Calculated properties

Fe3V (Pm-3m) / PBEsol (remark: doubtful) / elastic constant C12: 208.9 GPa / elastic constant C44: 172.4 GPa / largest spin moment on one atom: 1.091 μB / Poisson's ratio (Hill average): 0.306 / longitudinal speed of sound in a polycrystal: 6.822 km/s / transverse speed of sound in a polycrystal: 3.610 km/s
rock-salt yttrium antimonide (Fm-3m) / PBEsol / elastic constant C12: 16.64 GPa / elastic constant C44: 24.12 GPa / highest zone-centre vibration of the computed cell: 174.7 cm⁻¹
CuIrNi (P3m1) / PBEsol / elastic constant C12: 182.8 GPa / elastic constant C13: 142.7 GPa / elastic constant C33: 393.4 GPa / elastic constant C44: 92.81 GPa / largest spin moment on one atom: 0.453 μB / Poisson's ratio (Hill average): 0.302
Mn2AuGe (P4/mmm) / PBEsol / elastic constant C12: 124.5 GPa / elastic constant C13: 120.5 GPa / elastic constant C33: 234.3 GPa / elastic constant C44: 74.27 GPa / largest spin moment on one atom: 2.711 μB / Poisson's ratio (Hill average): 0.319
MgZrIrMn (F-43m) / PBEsol / elastic constant C12: 116.1 GPa / elastic constant C44: 86.34 GPa / largest spin moment on one atom: 3.219 μB / Poisson's ratio (Hill average): 0.344
Fe2MnPt (R-3m) / PBEsol (remark: not the ground state) / elastic constant C12: 160.2 GPa / elastic constant C13: 87.91 GPa / elastic constant C33: 290.0 GPa / elastic constant C44: 65.78 GPa / largest spin moment on one atom: 2.825 μB / Poisson's ratio (Hill average): 0.324
CoGa2Nb (P4/mmm) / PBEsol / elastic constant C12: 127.6 GPa / elastic constant C13: 145.8 GPa / elastic constant C33: 231.9 GPa / elastic constant C44: 117.3 GPa / largest spin moment on one atom: 0.384 μB / Poisson's ratio (Hill average): 0.311
FePdNi (I4mm) / r2SCAN / elastic constant C12: 107.6 GPa / elastic constant C13: 166.1 GPa / elastic constant C33: 243.8 GPa / elastic constant C44: 100.2 GPa / largest spin moment on one atom: 3.182 μB / Poisson's ratio (Hill average): 0.341
Cd2Y (Fd-3m) / PBEsol / elastic constant C12: 51.32 GPa / elastic constant C44: 44.59 GPa / Poisson's ratio (Hill average): 0.271 / longitudinal speed of sound in a polycrystal: 4.112 km/s / transverse speed of sound in a polycrystal: 2.305 km/s / elastic Debye temperature: 268.2 K
FeGeMn2 (F-43m) / PBEsol (remark: doubtful) / elastic constant C12: 173.9 GPa / elastic constant C44: 166.0 GPa / largest spin moment on one atom: 2.423 μB / Poisson's ratio (Hill average): 0.271 / longitudinal speed of sound in a polycrystal: 6.614 km/s / transverse speed of sound in a polycrystal: 3.709 km/s
Cu2TiY (P4/mmm) / PBEsol / elastic constant C12: 91.18 GPa / elastic constant C13: 80.00 GPa / elastic constant C33: 167.8 GPa / elastic constant C44: 37.98 GPa / largest spin moment on one atom: 0.330 μB / Drude plasma energy (mean over directions): 4.012 eV
GaMnSn (I4mm) / PBEsol (remark: not the ground state) / elastic constant C12: 102.7 GPa / elastic constant C13: 50.84 GPa / elastic constant C33: 99.02 GPa / elastic constant C44: 75.35 GPa / largest spin moment on one atom: 1.840 μB / Poisson's ratio (Hill average): 0.284
HfMn2Nb (P4/mmm) / PBEsol / elastic constant C12: 112.4 GPa / elastic constant C13: 116.2 GPa / elastic constant C33: 377.6 GPa / elastic constant C44: 59.38 GPa / largest spin moment on one atom: 0.264 μB / Poisson's ratio (Hill average): 0.322
YZrCu2 (Fm-3m) / PBEsol / elastic constant C12: 84.58 GPa / elastic constant C44: 35.54 GPa / largest spin moment on one atom: 0.247 μB / Drude plasma energy (mean over directions): 4.452 eV / resistivity times mean free path, ρλ (mean over directions): 9.602 10⁻¹⁶ Ω m² / Poisson's ratio (Hill average): 0.366
CrGaMn2 (Fm-3m) / SOGGA (remark: doubtful) / elastic constant C12: 181.9 GPa / elastic constant C44: 130.4 GPa / largest spin moment on one atom: 0.951 μB / Poisson's ratio (Hill average): 0.307 / longitudinal speed of sound in a polycrystal: 6.515 km/s / transverse speed of sound in a polycrystal: 3.436 km/s
CoCu3 (R-3m) / PBEsol / elastic constant C12: 137.1 GPa / elastic constant C13: 106.9 GPa / elastic constant C33: 314.7 GPa / elastic constant C44: 59.24 GPa / largest spin moment on one atom: 1.576 μB / Poisson's ratio (Hill average): 0.328
CoMnRhSi (F-43m) / PBEsol / elastic constant C12: 195.3 GPa / elastic constant C44: 118.5 GPa / largest spin moment on one atom: 3.290 μB / Poisson's ratio (Hill average): 0.329 / longitudinal speed of sound in a polycrystal: 6.493 km/s / transverse speed of sound in a polycrystal: 3.279 km/s
GeInMn2 (P4/mmm) / PBEsol / elastic constant C12: 91.41 GPa / elastic constant C13: 86.00 GPa / elastic constant C33: 188.7 GPa / elastic constant C44: 58.72 GPa / largest spin moment on one atom: 1.949 μB / Poisson's ratio (Hill average): 0.291
CoRh2Ir (I-4m2) / PBEsol / elastic constant C12: 206.6 GPa / elastic constant C13: 206.0 GPa / elastic constant C33: 460.5 GPa / elastic constant C44: 211.3 GPa / largest spin moment on one atom: 1.502 μB / Poisson's ratio (Hill average): 0.257
CoCrSiTi (F-43m) / PBEsol / elastic constant C12: 166.1 GPa / elastic constant C44: 104.3 GPa / largest spin moment on one atom: 0.756 μB / Poisson's ratio (Hill average): 0.313 / longitudinal speed of sound in a polycrystal: 7.224 km/s / transverse speed of sound in a polycrystal: 3.771 km/s
Co2IrZn (P4/mmm) / PBEsol / elastic constant C12: 201.3 GPa / elastic constant C13: 184.3 GPa / elastic constant C33: 260.1 GPa / elastic constant C44: 96.51 GPa / largest spin moment on one atom: 1.648 μB / Poisson's ratio (Hill average): 0.354
CdFeRhSc (F-43m) / PBEsol / elastic constant C12: 125.0 GPa / elastic constant C44: 70.85 GPa / largest spin moment on one atom: 2.046 μB / Poisson's ratio (Hill average): 0.389
Co2FePb (Fm-3m) / PBEsol / elastic constant C12: 149.6 GPa / elastic constant C44: 53.93 GPa / largest spin moment on one atom: 2.965 μB / Poisson's ratio (Hill average): 0.401 / longitudinal speed of sound in a polycrystal: 4.212 km/s / transverse speed of sound in a polycrystal: 1.711 km/s
CrS2Sn (R-3m) / PBEsol (remark: not the ground state) / elastic constant C12: 49.04 GPa / elastic constant C13: 40.07 GPa / elastic constant C33: 170.8 GPa / elastic constant C44: 9.72 GPa / largest spin moment on one atom: 2.592 μB / Poisson's ratio (Hill average): 0.361
MnFe2Ni (I4/mmm) / PBEsol (remark: doubtful) / elastic constant C12: 190.0 GPa / elastic constant C13: 129.8 GPa / elastic constant C33: 269.2 GPa / elastic constant C44: 163.9 GPa / largest spin moment on one atom: 2.247 μB / Poisson's ratio (Hill average): 0.236
CoPdNi2 (R3m) / PBEsol / elastic constant C12: 164.7 GPa / elastic constant C13: 137.9 GPa / elastic constant C33: 379.6 GPa / elastic constant C44: 75.45 GPa / largest spin moment on one atom: 1.843 μB / Poisson's ratio (Hill average): 0.319
Heusler FeCo2Sn (Fm-3m) / PBEsol / elastic constant C12: 162.0 GPa / elastic constant C44: 87.13 GPa / largest spin moment on one atom: 2.907 μB / Poisson's ratio (Hill average): 0.363 / longitudinal speed of sound in a polycrystal: 5.162 km/s / transverse speed of sound in a polycrystal: 2.393 km/s
CrFeCoSn (F-43m) / PBEsol / elastic constant C12: 188.8 GPa / elastic constant C44: 109.0 GPa / largest spin moment on one atom: 1.879 μB / Poisson's ratio (Hill average): 0.367
GaNiPd2 (P4/mmm) / r2SCAN / elastic constant C12: 141.8 GPa / elastic constant C13: 158.8 GPa / elastic constant C33: 214.9 GPa / elastic constant C44: 90.57 GPa / largest spin moment on one atom: 0.655 μB / Poisson's ratio (Hill average): 0.342
RhTi3 (Fm-3m) / PBEsol (remark: not the ground state) / elastic constant C12: 120.7 GPa / elastic constant C44: 54.85 GPa / largest spin moment on one atom: 0.294 μB / Poisson's ratio (Hill average): 0.345 / longitudinal speed of sound in a polycrystal: 5.766 km/s / transverse speed of sound in a polycrystal: 2.804 km/s
MnTe4Ti (P-3m1) / LDA / elastic constant C12: 21.30 GPa / elastic constant C13: 25.52 GPa / elastic constant C33: 50.30 GPa / elastic constant C44: 19.12 GPa / Poisson's ratio (Hill average): 0.261
CoInMnNi (F-43m) / PBEsol / elastic constant C12: 142.5 GPa / elastic constant C44: 107.7 GPa / largest spin moment on one atom: 3.335 μB / Poisson's ratio (Hill average): 0.316 / longitudinal speed of sound in a polycrystal: 5.351 km/s / transverse speed of sound in a polycrystal: 2.777 km/s